DFT results

crystal & space group & case & functional & remark & highest zone-center phonon frequency [cm-1] \\
\hline
Cr4Zn & I4/m & - & HSE06 hybrid DFT & without LO-TO splitting & 342 \\
CaCoPH & R-3m & - & SevenNet-l3i5 (machine-learned potential) & without LO-TO splitting & 1761 \\
Mn2AlGe & I4mm & - & SevenNet-l3i5 (machine-learned potential) & without LO-TO splitting & 419 \\
Ti4TaCo3 & P4/mmm & - & PET-OMat-S (machine-learned potential) & without LO-TO splitting & 303 \\
KGaSnS4 & I-4 & - & HSE06 hybrid DFT & without LO-TO splitting & 375 \\
magnesium germanium phosphide & I-42d & +0.8% uniaxial strain along [001] & r2SCAN+D3(BJ) & without LO-TO splitting & 397 \\
AgAlS2 & P63/mmc & - & DFT (PBEsol) & without LO-TO splitting & 490 \\
Ga4C3 & R-3m & +1.6% biaxial strain in the (0001) plane & DFT (PBEsol) & without LO-TO splitting & 677 \\
Co2NiGe2 & R3m & at 12 GPa & HSE06 hybrid DFT & without LO-TO splitting & 315 \\
Mo3Rh2Pt & P-6m2 & - & HSE06 hybrid DFT & without LO-TO splitting & 219 \\
PtAu5 & C2/m & at 12 GPa & EAM (force field) & without LO-TO splitting & 159 \\
HfTiMoAu & P4mm & - & HSE06 hybrid DFT & without LO-TO splitting & 289 \\
CsRbCaBrI3 & Imm2 & - & DFT (PBEsol) & without LO-TO splitting & 217 \\
NaBa2AgBr6 & R3 & - & r2SCAN+D3(BJ)-ATM & without LO-TO splitting & 174 \\
Cd2ZnSSe2 & P3m1 & - & MACE-MPA-0 (machine-learned potential) & without LO-TO splitting & 279 \\
SrCa2F6 & P-31m & - & DFT-LDA & without LO-TO splitting & 411 \\